Computed values

ordered Mg0.25Cd0.75O [Cmmm, No. 65], neutral H in an interstitial position, 32-atom cell, μ_i = μ_i(pure element) | DFT-LDA (remark: doubtful: it includes the strain energy of another functional's geometry) | defect formation enthalpy ΔH_f: 0.3 eV
PtCu6Zn [P4/mmm], neutral Zn vacancy, 32-atom cell, from the pure elements | r2SCAN meta-GGA | defect formation enthalpy ΔH_f: 1.6 eV
Co3Ag2Cu3 [Cm, No. 8], neutral Cu-site vacancy (next to 3 Ag, 5 Co and 4 Cu), 24-atom cell, μ_i = μ_i(pure element) | MACE-MPA-0 (machine-learned potential) | defect formation enthalpy ΔH_f: 1.0 eV
PbZrO3 [Imma, No. 74], neutral O-site vacancy (site 1 of 2), 30-atom cell, μ_i = μ_i(pure element) | r2SCAN meta-GGA (remark: doubtful: the cells may differ in a second way, such as a distortion that only some of them made, so their differences needn't come from the stated change) | defect formation enthalpy ΔH_f: 5.3 eV
Ca3Pd4Al4 [I-42m, No. 121], neutral Al-site vacancy, 33-atom cell, μ_i = μ_i(pure element) | PET-MAD-S 1.6 (machine-learned potential) | defect formation enthalpy ΔH_f: 1.5 eV
Au3In4Sn2 [P-3m1], neutral Au-on-Sn antisite, 36-atom cell, from the pure elements | r2SCAN+SOC (remark: doubtful: it includes the strain energy of another functional's geometry) | defect formation enthalpy ΔH_f: 0.0 eV
Yb2RuH6 [Fm-3m, No. 225], neutral Yb-site vacancy, 36-atom cell, μ_i = μ_i(pure element) | PET-OMat-S+D3(BJ) (machine-learned potential) | defect formation enthalpy ΔH_f: 1.2 eV
Ba2Pt3ZnSi4 [P-4m2, No. 115], neutral B in an interstitial position, 30-atom cell, μ_i = μ_i(pure element) | DFT-LDA (remark: doubtful: it includes the strain energy of another functional's geometry) | defect formation enthalpy ΔH_f: 0.9 eV
Cd6SSeTe4 [P3m1, No. 156], neutral Cd-site vacancy (site 6 of 6), 36-atom cell, μ_i = μ_i(pure element) | GGA-PBEsol | defect formation enthalpy ΔH_f: 3.1 eV
Y4Ag3Ga [R-3m, No. 166], neutral Ag-on-Y antisite (next to 5 Ag and 3 Ga), 32-atom cell, μ_i = μ_i(pure element) | rMS-RPBEl (remark: doubtful: it includes the strain energy of another functional's geometry) | defect formation enthalpy ΔH_f: 1.1 eV
Nb4Ir3Rh [Pmmm, No. 47], neutral Ir-site vacancy (next to 4 Ir and 8 Nb), 32-atom cell, μ_i = μ_i(pure element) | r2SCAN+SOC (remark: doubtful: it includes the strain energy of another functional's geometry) | defect formation enthalpy ΔH_f: 3.2 eV
Mg3Cd2ZnSe6 [P3m1, No. 156], neutral Mg-site vacancy (site 1 of 3), 48-atom cell, μ_i = μ_i(pure element) | r2SCAN meta-GGA | defect formation enthalpy ΔH_f: 5.3 eV